Computed values

| Formula | Space group | Method | Result |
|---|---|---|---|
| scandium gallium oxide Sc$_3$Ga$_4$O$_{10}$ | R-3m | r2SCAN | volume 11.5 Å³ per atom |
| sodium tin sulfide Na$_2$SnS$_3$ | C2/m | r2SCAN | energy of formation -1.03 eV per atom |